First-principles data

ordered Zn₀.₅Hg₀.₅Se₀.₇₅Te₀.₂₅ (P3m1, #156) was studied in SevenNet-l3i5 (machine-learned potential), where its K0 equals 44 GPa. Within MACE-MPA-0 (machine-learned potential), Ta₄Hf (C2/m, #12) is found to have a K0 of 166 GPa.